Relaxed structures from a DFT study of O on As's site at the As core of the 90° Shockley partial in AlAs (F-43m)

They can include metastable forms and reference structures, such as a clean host or a free molecule. Learned potentials proposed many of the starting structures, and made any amorphous part.

The defect in the dipole's cell (Al288As287O, charge +1), relaxed in r2SCAN:
576
Lattice="19.6482 -19.728 0.0167 22.0094 19.728 -0.0284 0 0 16.0645" pbc="T T T"
Al 22.737 -16.019 0.016
As 22.638 -13.557 0.01
Al 18.009 -12.74 0.009
As 10.981 -10.296 0.016
As 17.975 -10.276 0.006
As 24.9 -10.235 0.006
Al 20.296 -9.457 0.008
As 20.324 -6.997 0.008
As 27.227 -6.968 0.011
Al 22.64 -6.17 0.011
Al 8.615 -6.139 0.013
As 8.533 -3.668 0.017
As 22.736 -3.714 0.016
Al 3.82 -2.874 0.009
Al 18.204 -2.88 0.001
Al 25.046 -2.885 0.015
Al 1.116 0.413 0.009
As 35.492 2.831 -0.004
As 21.192 2.868 -0.002
Al 23.536 3.69 -0.011
Al 16.68 3.76 0
As 30.639 6.06 0.023
As 16.739 6.2 0.005
As 23.638 6.152 -0.001
Al 25.978 6.949 0
Al 32.977 6.934 -0.008
Al 19.049 6.999 0.001
As 19.063 9.45 0.003
As 26.007 9.422 -0.003
As 12.146 9.467 -0.015
Al 14.451 10.258 0.018
Al 21.37 10.273 -0.006
Al 28.331 10.257 0.006
As 14.415 12.702 0.049
As 21.326 12.733 -0.015
As 28.306 12.732 -0.01
Al 16.715 13.497 -0.014
Al 23.637 13.55 -0.017
As 3.459 -0.424 0.077
Al 7.991 0.433 0.065
Al 30.614 3.558 0.059
Al 31.911 -2.968 0.197
Al 14.072 0.647 0.163
As 32.472 -0.576 0.669
Al 11.521 0.654 1.534
As 34.765 -0.604 1.714
As 28.794 -0.472 1.843
As 12.247 -3.605 1.871
As 10.962 2.993 1.939
As 16.992 -16.849 2.004
Al 19.301 -16.019 2.016
As 19.179 -13.561 2.015
As 26.066 -13.513 1.996
Al 14.475 -12.779 2.012
Al 21.487 -12.736 2.018
As 14.471 -10.293 2.01
As 21.45 -10.278 2.014
As 28.334 -10.249 2.001
Al 16.807 -9.462 2.016
Al 30.637 -9.462 1.996
Al 9.821 -9.432 2.027
Al 23.754 -9.442 2.017
As 16.846 -6.988 2.02
As 23.781 -6.989 2.015
As 30.617 -7.023 1.981
As 9.834 -6.931 2.019
Al 19.184 -6.172 2.019
Al 26.089 -6.171 2.017
Al 12.182 -6.1 1.956
As 5.042 -3.681 2.024
As 19.306 -3.707 2.026
As 26.181 -3.718 2.01
Al 35.137 -3.033 1.992
Al 14.674 -2.851 1.981
Al 21.645 -2.869 2.024
Al 28.492 -2.915 2.03
As 15.186 -0.42 2.048
As 21.965 -0.418 2.013
Al 17.508 0.426 2.008
Al 24.304 0.426 1.992
Al 39.34 0.426 1.955
As 4.236 2.868 2.002
As 17.753 2.877 2.009
As 24.681 2.863 2.004
Al 27.079 3.582 1.961
Al 34.192 3.568 1.998
Al 20.074 3.704 2.01
Al 6.486 3.771 1.973
Al 13.235 3.842 2.003
As 27.149 6.074 1.989
As 34.147 6.067 1.992
As 20.175 6.161 2.01
As 13.29 6.267 2.006
Al 29.484 6.92 2.032
Al 8.705 7.044 1.962
Al 15.606 7.014 2.015
Al 22.494 6.986 2.007
As 22.524 9.449 2.005
As 29.511 9.415 2.012
As 15.606 9.454 2.023
Al 17.91 10.26 2.011
Al 24.847 10.264 2.004
As 17.866 12.711 2.004
As 24.817 12.734 1.996
Al 20.161 13.543 1.994
Al 27.136 13.577 2
As 20.043 16.002 1.972
Al 22.333 16.838 1.976
As 22.015 19.296 1.983
Al 32.922 -6.278 2.106
Al 7.362 -2.802 2.057
Al 4.664 0.424 2.056
As 31.756 2.764 2.127
As 32.874 -3.847 2.231
As 7.062 -0.345 2.184
Al 31.041 0.393 2.401
As 11.82 -0.415 3.74
Al 35.751 0.415 3.844
Al 11.177 -2.807 3.935
As 38.134 -0.426 3.9
Al 27.699 0.394 3.861
As 20.456 -16.859 4.022
Al 22.751 -16.025 4.031
As 15.681 -13.573 4.016
As 22.633 -13.57 4.025
Al 18.006 -12.746 4.02
Al 24.924 -12.733 4.022
As 10.988 -10.291 4.029
As 17.978 -10.282 4.019
As 24.882 -10.285 4.022
Al 20.299 -9.459 4.021
Al 27.181 -9.478 4.015
Al 13.312 -9.425 4.012
As 20.336 -6.997 4.021
As 27.178 -7.045 4.022
As 13.333 -6.929 3.994
Al 29.492 -6.324 4.02
Al 22.653 -6.164 4.022
Al 15.689 -6.139 4.023
Al 8.68 -6.039 4.031
As 29.479 -3.913 4.013
As 36.281 -3.766 4.021
As 15.787 -3.66 4.031
As 22.775 -3.706 4.021
As 8.708 -3.513 4.039
Al 3.802 -2.883 4.023
Al 18.173 -2.866 4.03
Al 25.097 -2.882 4.017
As 3.486 -0.425 4.03
As 25.388 -0.429 3.999
Al 1.15 0.416 3.998
Al 20.881 0.423 4.041
As 28.216 2.814 4.028
As 14.327 2.899 3.982
As 21.198 2.872 4.021
As 35.459 2.855 3.985
As 7.56 3.016 4.007
Al 16.635 3.714 4.015
Al 23.542 3.702 4.017
Al 37.801 3.692 3.973
Al 9.837 3.83 3.978
As 16.721 6.167 4.023
As 23.648 6.162 4.015
As 9.851 6.264 3.965
Al 25.994 6.949 4.003
Al 32.988 6.941 4.008
Al 19.035 6.978 4.02
Al 12.144 7.065 4.006
As 19.054 9.432 4.017
As 26.029 9.432 4.005
As 12.136 9.497 4.007
Al 14.459 10.233 4.04
Al 21.363 10.26 4.015
Al 28.355 10.29 4.013
As 21.319 12.721 4.004
As 28.359 12.785 4.003
Al 16.717 13.508 4.018
Al 23.63 13.539 4.003
As 23.509 16.002 3.988
Al 18.882 16.847 3.969
As 18.524 -0.415 4.064
Al 14.091 0.44 4.05
Al 30.625 3.607 4.127
As 30.647 6.092 4.069
As 14.438 12.663 4.074
Al 31.693 -3.034 4.242
Al 8.044 0.62 4.286
As 31.166 -0.621 4.743
Al 10.367 0.651 5.384
As 28.869 -0.613 5.773
As 34.83 -0.479 5.882
Al 39.316 0.415 5.92
As 10.974 2.972 5.944
As 16.968 -16.858 6.012
Al 19.285 -16.03 6.025
As 19.169 -13.57 6.03
As 26.063 -13.515 6.045
Al 14.515 -12.735 6.025
Al 21.479 -12.745 6.033
As 14.492 -10.261 6.017
As 21.442 -10.286 6.032
As 28.334 -10.255 6.026
Al 23.746 -9.453 6.028
Al 30.641 -9.473 6.048
Al 9.826 -9.427 6.038
Al 16.824 -9.447 6.026
As 16.863 -6.979 6.02
As 23.769 -7.002 6.031
As 9.838 -6.928 6.036
Al 19.199 -6.165 6.028
Al 26.08 -6.205 6.033
Al 12.184 -6.092 6.021
As 26.151 -3.758 6.034
As 5.015 -3.715 6.023
As 19.332 -3.703 6.024
As 12.245 -3.594 6.024
Al 28.462 -3.029 6.012
Al 21.676 -2.868 6.033
Al 35.125 -2.942 6.014
Al 7.324 -2.828 6.033
As 22.019 -0.419 6.034
Al 24.354 0.43 6.03
As 4.227 2.872 6.032
As 17.742 2.874 6.03
As 24.682 2.875 6.032
Al 20.074 3.695 6.034
Al 27.046 3.67 6.031
Al 34.282 3.687 6.031
Al 6.485 3.769 6.04
Al 13.244 3.791 5.971
As 27.14 6.135 6.031
As 13.279 6.233 6.007
As 20.176 6.154 6.03
As 34.2 6.153 6.015
Al 8.706 7.036 5.989
Al 15.592 7.002 6.03
Al 22.5 6.974 6.032
As 22.524 9.436 6.023
As 29.51 9.445 6.03
Al 17.907 10.248 6.024
Al 24.852 10.235 6.023
As 17.87 12.696 6.019
As 24.811 12.707 6.01
Al 20.159 13.549 6.008
Al 27.125 13.551 6.007
As 20.04 16.012 5.985
Al 22.332 16.845 5.992
As 22.026 19.307 5.968
As 30.632 -7.042 6.055
Al 32.937 -6.282 6.099
Al 14.654 -2.83 6.064
As 6.804 -0.416 6.141
Al 4.51 0.414 6.084
Al 17.409 0.428 6.083
As 31.951 2.83 6.144
Al 29.48 6.962 6.057
As 15.599 9.444 6.052
As 32.904 -3.847 6.169
As 15.009 -0.37 6.159
Al 32.606 0.448 6.412
As 10.351 -0.388 7.703
Al 10.856 -2.817 7.949
Al 35.976 0.397 7.852
Al 9.869 3.811 7.95
As 20.442 -16.859 8.037
Al 22.735 -16.021 8.048
As 15.687 -13.563 8.036
As 22.635 -13.561 8.043
Al 18.01 -12.738 8.04
Al 24.917 -12.689 8.038
As 10.99 -10.279 8.049
As 17.979 -10.272 8.038
As 24.895 -10.243 8.038
Al 20.301 -9.452 8.04
Al 13.324 -9.444 8.03
Al 27.2 -9.431 8.033
As 13.365 -6.965 8.009
As 20.337 -6.988 8.04
As 27.222 -6.983 8.045
Al 15.715 -6.161 8.033
Al 22.657 -6.158 8.041
Al 8.615 -6.139 8.046
As 36.27 -3.79 8.011
As 8.532 -3.668 8.05
As 15.85 -3.695 8.031
As 22.789 -3.696 8.042
Al 3.819 -2.875 8.042
Al 18.218 -2.875 8.041
Al 25.12 -2.87 8.046
As 18.597 -0.429 8.041
As 25.559 -0.429 7.975
As 38.283 -0.436 7.959
Al 1.114 0.412 8.042
Al 27.943 0.387 7.982
As 28.261 2.826 8.019
As 35.485 2.83 8.021
As 7.636 2.894 8.023
As 21.21 2.867 8.044
As 14.351 3.048 8.02
Al 37.807 3.701 8.006
Al 16.679 3.764 8.035
As 23.649 6.146 8.046
As 9.852 6.245 7.994
As 16.737 6.204 8.039
Al 12.149 7.039 8.023
Al 19.048 7.002 8.035
Al 32.992 6.957 8.028
As 26.014 9.403 8.043
As 12.137 9.477 8.045
As 19.062 9.452 8.035
Al 21.37 10.273 8.028
Al 28.332 10.256 8.043
As 21.325 12.733 8.018
As 28.306 12.73 8.024
Al 16.712 13.494 8.022
Al 23.637 13.547 8.015
As 23.521 16.011 8.001
Al 18.882 16.827 7.998
Al 29.53 -6.185 8.06
As 29.599 -3.729 8.058
As 3.458 -0.425 8.111
Al 7.989 0.433 8.098
Al 20.945 0.414 8.057
Al 30.653 3.617 8.119
Al 23.557 3.685 8.058
As 30.656 6.102 8.059
Al 25.995 6.923 8.068
Al 14.448 10.25 8.063
As 14.413 12.691 8.109
Al 31.923 -3.007 8.239
Al 14.069 0.651 8.198
As 32.505 -0.601 8.685
Al 11.517 0.655 9.566
As 34.789 -0.612 9.738
As 12.249 -3.604 9.902
As 16.989 -16.848 10.034
Al 19.299 -16.018 10.047
As 19.18 -13.559 10.047
As 26.066 -13.51 10.031
Al 14.484 -12.769 10.046
Al 21.487 -12.734 10.05
As 14.48 -10.284 10.043
As 21.453 -10.275 10.047
As 28.331 -10.241 10.041
Al 16.815 -9.455 10.049
Al 23.757 -9.436 10.049
As 23.786 -6.982 10.047
Al 26.091 -6.153 10.047
Al 12.184 -6.098 9.988
Al 35.126 -3.041 10.035
Al 14.676 -2.85 10.011
Al 17.51 0.427 10.04
Al 39.335 0.427 9.991
As 4.235 2.869 10.034
As 17.754 2.879 10.04
As 10.96 2.994 9.972
Al 34.2 3.583 10.033
Al 20.076 3.706 10.045
Al 6.485 3.773 10.007
Al 13.232 3.844 10.036
As 34.16 6.081 10.025
As 20.176 6.163 10.043
As 13.288 6.268 10.043
Al 22.496 6.985 10.046
Al 8.704 7.051 9.998
As 22.525 9.449 10.038
As 29.514 9.418 10.05
Al 17.909 10.263 10.044
Al 24.849 10.263 10.039
As 17.866 12.713 10.039
As 24.818 12.733 10.028
Al 20.159 13.545 10.026
Al 27.136 13.577 10.033
As 20.043 16.004 10.007
Al 22.332 16.84 10.008
As 22.012 19.298 10.017
Al 9.824 -9.428 10.062
Al 30.629 -9.44 10.066
As 16.858 -6.981 10.052
As 30.6 -6.996 10.099
As 9.836 -6.928 10.052
Al 19.199 -6.164 10.051
As 5.041 -3.681 10.056
As 19.339 -3.698 10.056
As 26.2 -3.702 10.057
Al 21.688 -2.86 10.056
Al 28.515 -2.883 10.062
Al 7.362 -2.802 10.09
As 28.867 -0.451 10.065
As 15.188 -0.419 10.078
As 22.096 -0.418 10.058
Al 4.663 0.425 10.089
Al 24.507 0.381 10.075
As 24.726 2.838 10.059
Al 27.128 3.534 10.122
As 27.171 6.043 10.077
Al 29.494 6.924 10.084
Al 15.604 7.015 10.05
As 15.606 9.453 10.064
Al 32.911 -6.258 10.157
As 7.062 -0.345 10.218
As 31.787 2.791 10.159
As 32.855 -3.831 10.303
Al 31.164 0.397 10.448
As 11.816 -0.417 11.769
As 38.125 -0.424 11.936
Al 35.736 0.412 11.889
As 15.685 -13.571 12.049
Al 13.315 -9.422 12.044
As 13.336 -6.927 12.026
Al 11.176 -2.808 11.965
Al 1.148 0.419 12.032
Al 20.91 0.415 12.045
As 14.326 2.895 12.011
As 21.203 2.868 12.047
As 35.464 2.857 12.019
As 7.56 3.018 12.04
Al 16.632 3.714 12.043
Al 37.802 3.693 12.007
Al 9.837 3.832 12.012
As 23.652 6.152 12.047
As 9.852 6.267 11.999
Al 32.995 6.942 12.042
Al 19.032 6.981 12.049
Al 25.994 6.953 12.048
Al 12.145 7.066 12.044
As 19.055 9.435 12.047
As 26.028 9.435 12.042
Al 21.362 10.264 12.044
Al 28.355 10.291 12.049
As 21.32 12.724 12.034
As 28.359 12.785 12.036
Al 23.63 13.545 12.032
As 23.51 16.007 12.019
Al 18.879 16.85 12.003
As 20.456 -16.855 12.053
Al 22.752 -16.02 12.063
As 22.637 -13.563 12.058
Al 18.008 -12.744 12.053
Al 24.927 -12.721 12.055
As 10.992 -10.29 12.062
As 17.983 -10.279 12.053
As 24.888 -10.271 12.056
Al 20.304 -9.454 12.055
Al 27.184 -9.45 12.052
As 20.346 -6.992 12.054
As 27.171 -7.011 12.064
Al 22.664 -6.154 12.057
Al 29.444 -6.171 12.105
Al 15.693 -6.136 12.053
Al 8.68 -6.04 12.064
As 36.279 -3.764 12.06
As 15.793 -3.658 12.058
As 22.8 -3.7 12.057
As 8.708 -3.513 12.071
Al 3.802 -2.88 12.055
Al 18.182 -2.864 12.051
Al 25.12 -2.839 12.076
As 3.485 -0.422 12.063
As 18.542 -0.415 12.081
As 25.65 -0.436 12.093
Al 14.086 0.438 12.077
Al 23.552 3.686 12.051
As 30.661 6.084 12.106
As 16.721 6.165 12.054
As 12.139 9.498 12.054
Al 14.458 10.243 12.078
As 14.436 12.675 12.115
Al 16.717 13.512 12.054
As 29.398 -3.72 12.169
As 28.31 2.646 12.179
Al 30.652 3.592 12.192
Al 31.647 -2.869 12.265
Al 8.044 0.622 12.319
Al 28.221 0.097 12.467
As 31.036 -0.519 12.699
Al 10.367 0.65 13.416
As 34.814 -0.474 13.933
As 16.97 -16.856 14.047
As 14.492 -10.261 14.049
Al 35.11 -2.93 14.045
As 22.013 -0.425 14.045
Al 24.364 0.388 14.003
Al 39.31 0.416 13.956
As 10.975 2.971 13.975
Al 13.246 3.783 14.002
As 13.285 6.223 14.035
As 34.205 6.152 14.048
Al 8.709 7.045 14.021
Al 24.845 10.251 14.048
As 24.808 12.719 14.039
Al 20.161 13.551 14.039
Al 27.125 13.554 14.039
As 20.042 16.014 14.016
Al 22.333 16.849 14.024
As 22.022 19.31 14.002
Al 19.287 -16.028 14.059
As 19.173 -13.566 14.063
As 26.066 -13.508 14.077
Al 14.517 -12.733 14.058
Al 21.483 -12.739 14.066
As 21.45 -10.278 14.065
As 28.336 -10.242 14.057
Al 9.825 -9.432 14.07
Al 16.823 -9.447 14.057
Al 23.754 -9.436 14.062
Al 30.635 -9.44 14.075
As 16.861 -6.98 14.051
As 23.781 -6.981 14.07
As 30.623 -7 14.076
As 9.837 -6.932 14.068
Al 19.197 -6.167 14.057
Al 26.089 -6.157 14.076
Al 32.923 -6.227 14.12
Al 12.182 -6.094 14.052
As 5.016 -3.712 14.055
As 19.324 -3.706 14.051
As 26.168 -3.707 14.098
As 12.243 -3.596 14.054
Al 21.666 -2.871 14.052
Al 7.325 -2.827 14.065
Al 14.653 -2.833 14.09
Al 28.353 -2.604 14.129
Al 4.511 0.417 14.116
Al 17.401 0.426 14.093
As 24.687 2.849 14.056
As 4.228 2.875 14.064
As 17.736 2.871 14.055
Al 27.064 3.64 14.057
Al 20.066 3.695 14.052
Al 34.294 3.687 14.071
Al 6.486 3.774 14.072
As 27.143 6.115 14.06
As 20.171 6.155 14.056
Al 29.479 6.949 14.086
Al 15.595 7.001 14.061
Al 22.493 6.977 14.052
As 15.606 9.442 14.081
As 22.521 9.439 14.05
As 29.509 9.436 14.063
Al 17.911 10.249 14.056
As 17.875 12.697 14.05
As 32.869 -3.789 14.172
O 28.186 -0.743 14.19
As 6.804 -0.415 14.174
As 15.003 -0.373 14.182
As 31.982 2.825 14.188
Al 32.543 0.41 14.359
As 10.353 -0.388 15.735
Al 27.758 0.164 15.749
Al 35.965 0.397 15.891
As 13.358 -6.973 16.041
Al 29.511 -6.104 16.048
As 36.271 -3.787 16.034
As 29.565 -3.607 16.035
Al 10.857 -2.817 15.98
As 38.275 -0.436 15.996
Al 20.899 0.419 16.046
As 28.234 2.659 15.986
Al 37.81 3.701 16.043
Al 9.871 3.81 15.98
As 9.854 6.244 16.022
Al 12.153 7.032 16.044
As 23.521 16.013 16.033
Al 18.882 16.828 16.027
As 20.444 -16.858 16.07
As 15.686 -13.564 16.07
Al 24.92 -12.683 16.07
Al 13.315 -9.454 16.061
Al 27.206 -9.42 16.063
Al 15.708 -6.167 16.064
As 15.839 -3.7 16.061
As 18.565 -0.433 16.057
As 25.389 -0.447 16.052
As 7.637 2.894 16.054
As 14.352 3.043 16.053
